DFT results

Formula, Symmetry, System, Method, Remark, Result, observed
InSbSe, C2/m, -, r2SCAN+rVV10, -, magnetic moment 0.00 μB per atom, -
Sr3(SH)4S, C2, -, r2SCAN+rVV10, -, formation energy -1.25 eV per atom, -
BiRuO5, P1, -, "HSE06 with spin-orbit coupling where it matters, at 300 K", without spin-orbit coupling, density-of-states mass of the electrons in HSE06 1.75 mₑ, -
Ba3RhZn2, Pnma, -, r2SCAN, -, formation energy -0.27 eV per atom, -
chalcopyrite silver gallium sulfide, -, -, r2SCAN+rVV10, -, calculated Kane energy of the transition across the least direct gap 2.15 eV, -
TiNbGa, P63/mmc, -, "phonons alone in r2SCAN, at 300 K", -, mean free path of electrons at 300 K in r2SCAN 7.9 nm, -
ZrTa5C5, C2/m, -, PBEsol, -, volume 12.0 Å³ per atom, -
chalcopyrite-type zinc silicon phosphide, -, -, "HSE06 with spin-orbit coupling where it matters, at 300 K", -, density-of-states mass of the holes in HSE06 0.50 mₑ, -
CaP (calcium monophosphide), P-62m, -, "a model fitted to full electron-phonon transport (PBEsol, on bands fitted to HSE06's)", -, "best power factor with electrons, as a mean over directions, by a model fitted to full matrix elements 5.6 μW/(cm K²)", -
ZnIn2Te4 (zinc indium telluride), I-4, -, r2SCAN+rVV10, -, calculated least direct gap 1.37 eV, smallest direct gap 1.87 eV (reflectivity)
NdB, Cmcm, -, anisotropic Eliashberg theory in r2SCAN, -, superconducting temperature by anisotropic Eliashberg theory in r2SCAN 1.7 K, -
Ba3Co(CN)3, P63/m, -, Boltzmann equation in r2SCAN, -, "share of the lattice thermal conductivity that is tunnelling between modes in r2SCAN at 300 K 5.77 %; ratio of the best direction's lattice thermal conductivity to the worst's at 300 K by the Boltzmann equation in r2SCAN 2.01; lattice thermal conductivity in its worst direction at 300 K by the Boltzmann equation in r2SCAN 2.08 W/(m K); mean width of the phonons, as a share of their frequency, in r2SCAN at 300 K 3.0 %; mean lattice thermal conductivity at 300 K by the Boltzmann equation in r2SCAN 2.78 W/(m K)", -
Cs4NbO4, I-4, (100) surface, r2SCAN+rVV10, perhaps lowered by a distortion, surface energy 0.15 J/m², -
Li2HgGeO4, Pmn21, pair: Hg Li, "PET-MAD, in a cluster expansion on structures that the potential relaxed and DFT didn't", -, disordering temperature by a learned potential's cluster expansion 1750 K; share of antisites at 1000 K by a learned potential's cluster expansion 1.8 %; ordering energy by a learned potential's cluster expansion 38 meV per atom, -
PmCu3, P63/mmc, -, r2SCAN with the coupling to phonons, -, Sommerfeld coefficient γ in r2SCAN 9.51 mJ/(mol K²), -
Zr5CuPb3, P63/mcm, -, r2SCAN, -, formation energy -0.39 eV per atom, -
Tl2MgSnTe4, I-42m, (100) surface, r2SCAN+rVV10, -, surface energy 0.31 J/m², -
ScZrNi2Sn2, R3m, -, "r2SCAN, with independent particles", -, film's extinction coefficient k at 248 nm 2.79; film's refractive index n at 248 nm 2.19, -
Co2B, I4/mcm, (111) surface, r2SCAN, -, work function 4.70 eV, -
PtCuGa4, P4/mmm, -, G0W0@r2SCAN, -, lifetime of electrons at 2 eV by G0W0 13.9 fs; inelastic mean free path of electrons at 2 eV by G0W0 14.2 nm; inelastic mean free path of electrons at 5 eV by G0W0 3.3 nm; lifetime of holes at 2 eV by G0W0 9.6 fs; inelastic mean free path of holes at 2 eV by G0W0 8.3 nm, -
SnGeSe2, Pmc21, -, strained cells' stresses (r2SCAN+rVV10), -, "longitudinal modulus, as AMSET was given it 58 GPa", -
Bi2O2S (bismuth oxysulfide), Pnnm, (031) surface, r2SCAN+rVV10, -, surface energy 0.69 J/m², -
Zr3CBi, Cmcm, -, "the bands' velocities (r2SCAN, with PBEsol's spin-orbit correction)", -, plasma energy in r2SCAN 2.96 eV, -
BaP2, P21/c, -, r2SCAN, -, density 4.06 g/cm³; energy above competing phases -5 meV/atom; cohesive energy 3.94 eV/atom, -